Simulation summary

formula & space group & case & functional & remark & result \\
\hline
cubic yttrium oxide & - & Bi replacing Y, charge +1, spin 1/2, on the Y site with 6 O at a mean 2.28 Å, about S6 symmetry, nucleus: O with 1 Bi at 2.26 Å and 3 Y at 2.29 to 2.37 Å, 2.26 Å from the atom with the most spin, mean of 6 alike & DFT-HSE06 & this charge is never the stable one & p-orbital spin population in the atom's PAW sphere 0.104 electrons \\
regular Si-O bond near the interface of nitrided SiO2 on Si0.75Ge0.25(110) strained to Si & - & 0.0 Å into the amorphous SiO2 from interface 1, total charge 0, reaction: among the atoms of Si-O + H2, a step that breaks H-H and forms Si-H and O-H & r²SCAN+rVV10 & one path at one site in one model; not checked against measurements & energy of reaction (final minus initial state) 1.23 eV \\
MgO & Fm-3m & Ti on Mg's site next to a vacancy of Mg, charge -2, spin 1, about C2v symmetry, nucleus: O with 6 Mg at 2.10 to 2.12 Å, 4.76 Å from the atom with the most spin, mean of 4 alike & DFT-HSE06 & - & ¹⁷O isotropic hyperfine coupling constant -0.31 MHz; axial component of the ¹⁷O hyperfine tensor, (A∥ − A_iso)/2 -0.12 MHz; CQ(¹⁷O) 0.08 MHz; atomic spin population (Voronoi partitioning) 0.001 electrons \\
TiN(111) with a full NH adlayer extending the nitrogen sublattice & - & Ga atom (in C2H6Ga; bonded to 2 C, and to 2 N of the surface) of the adsorbed product of the step N-H* + GaMe3 → N-GaMe2* + CH4, coverage = 1.08/nm2 & r²SCAN on r²SCAN+rVV10 geometries & an idealized termination; the product may have lower forms; the hole is probably overscreened in this small cell & atoms-in-molecules (AIM) charge on Ga with the core vacancy present and its charge counted 1.66 e; Bader electron gain ΔN of the adsorbate in response to core ionization (overestimates the transferred charge) 0.55 \\
the gas-phase abstraction RhH(PF3)4 + OH → Rh(PF3)4 + H2O & - & - & PBE0-D3(BJ)//ωB97X-D3(BJ) & the same calculation in ωB97M-V missed its lab check on transition metals' reaction enthalpies & enthalpy change from reactants to products at 298 K -169.3 kJ mol⁻¹ \\
Mo & Im-3m & randomly placed Re atoms on Mo sites, 25.0 per 100 lattice sites & r²SCAN on PBEsol geometries & - & DOS at EF 0.79 states/(eV atom) \\
amorphous In-Ga oxide (In:Ga = 1:1) & - & O atom (bonded to 1 In and 2 Ga; 3.23 Å from the defect) at interstitial H (charge -1; as H on metal; nearest metals In at 1.8 Å, In at 2.1 Å, In at 3.1 Å, Ga at 3.3 Å and Ga at 3.3 Å) & HSE06 on r²SCAN geometries & such values missed their lab check; a learned potential made the glass; usually not the lowest form at this charge; includes a lasting rearrangement of the glass & electric quadrupole coupling constant C_Q of the O-17 nucleus 5.39 MHz \\
a-In-Ga-O (cation ratio In:Ga = 1:2) & - & Ga atom (bonded to 4 O; 2.94 Å from the defect) at interstitial H (charge -1; as H on metal; nearest metals In at 1.8 Å, In at 2.0 Å, Ga at 2.7 Å, Ga at 2.9 Å and Ga at 3.0 Å) & DFT-r2SCAN & not checked against measurements; a learned potential made the glass; usually not the lowest form at this charge; without the cell's charged background, about 0.2 eV higher per unit of positive charge; with the core hole its sign may differ & Ga 1s XPS binding energy shift (initial-state approximation) referenced to the mean of all Ga sites in the defect-free film 0.16 eV; initial-state gallium 1s core-electron binding energy minus that of the same atom without the defect -0.35 eV \\